GFN1-xTB (tight binding) gives monoclinic Nb₂WSeS₅ (Cm) (remark: doubtful: it includes the strain energy of another functional's geometry) a mixing energy relative to Nb₂WSe₆ and Nb₂WS₆ in the C2/m structure of -8.632 meV/atom.